First-principles data

PBE+D4 run on ordered GaP0.5As0.5 [P3m1, trigonal], (11-20) surface, thickness t = 3.9 Å finished: ionization potential = 5.55 eV